Simulation summary

Formula, Symmetry, System, Theory, Remark, Result
rhombohedral AlLaO3, -, "interstitial Ga (Ga_i), lowest-energy state along the hop path", HSE06, "rough, as the host's stress is far from linear; a rival form or path lies close; not checked against measurements", "charge-state +3 relaxation volume, Fermi level pinned to the valence band edge 21.1 Å^3; relaxation volume at charge +3, Fermi level at the bottom of the conduction band 16.7 Å^3"
wurtzite AlN, -, "Mg-Ti pair (Mg_Al–Ti_Al), most favourable atomic arrangement for each defect charge", DD-r²SCAN, not checked against measurements, "charge-state -1 relaxation volume, Fermi level pinned to the valence band edge 9.7 Å^3; relaxation volume at charge -1, Fermi level at the bottom of the conduction band 2.7 Å^3; gradient of formation energy against tensile biaxial strain, (001) plane, charge -1, p-type limit (E_F at VBM) -390 meV/%; strain derivative of the defect formation energy for uniaxial stress along [100] (tensile strain positive), charge state -1, E_F at the VBM, minimum over defect orientations -142 meV/%; max ∂E_form/∂ε for [100] uniaxial stress, tension positive, maximum taken over orientations, charge state q = -1, ε_F = VBM -133 meV/%"
rutile GeO2, P42/mnm, "Ta on Ge's site, in its lowest form at each charge", r²SCAN, not checked against measurements, Ω_rel at q = 0 8.4 Å^3
m-ZrO2, -, "interstitial Mn (Mn_i), lowest-energy state along the hop path", r²SCAN, a rival form or path lies close; not checked against measurements, "charge-state +2 relaxation volume, Fermi level pinned to the valence band edge 6.6 Å^3; relaxation volume at charge +2, Fermi level at the bottom of the conduction band 6.9 Å^3"
monoclinic Ga2O3, -, "C-Fe pair (C_O–Fe_Ga), most favourable atomic arrangement for each defect charge", DD-r²SCAN, not checked against measurements, "charge-state -1 relaxation volume, Fermi level pinned to the valence band edge 7.2 Å^3; relaxation volume at charge -1, Fermi level at the bottom of the conduction band 0.0 Å^3"
monoclinic HfO2, P21/c, "Sc-Ta pair (Sc_Hf–Ta_Hf), most favourable atomic arrangement for each defect charge", r²SCAN, not checked against measurements, "charge-state -1 relaxation volume, Fermi level pinned to the valence band edge -0.3 Å^3; relaxation volume at charge -1, Fermi level at the bottom of the conduction band -1.2 Å^3"
bixbyite In2O3, -, "Mg-Zr pair (Mg_In–Zr_In), most favourable atomic arrangement for each defect charge", r²SCAN, not checked against measurements, "Ω_rel at q = 0 -5.5 Å^3; lower bound over defect orientations of the formation energy change per unit tensile biaxial strain in the (001) plane, defect charge 0 52 meV/%; largest (most positive or least negative) strain derivative of the formation energy among defect orientations, (001) biaxial tension, q = 0 63 meV/%; lowest slope of formation energy vs. tensile strain among defect orientations, uniaxial stress along [110], charge 0 13 meV/%; rate of change of the formation energy with uniaxial-stress tensile strain along [110], q = 0, highest value over orientations 25 meV/%"
alpha-quartz SiO2, P3221, "F on O's site next to Zr on Si's site, in its lowest form at each charge", r²SCAN, not checked against measurements, "charge-state -1 relaxation volume, Fermi level pinned to the valence band edge 31.1 Å^3; relaxation volume at charge -1, Fermi level at the bottom of the conduction band 16.2 Å^3; gradient of formation energy against tensile biaxial strain, (001) plane, charge -1, p-type limit (E_F at VBM) -143 meV/%; strain derivative of the defect formation energy for uniaxial stress along [100] (tensile strain positive), charge state -1, E_F at the VBM, minimum over defect orientations -115 meV/%; max ∂E_form/∂ε for [100] uniaxial stress, tension positive, maximum taken over orientations, charge state q = -1, ε_F = VBM 2 meV/%"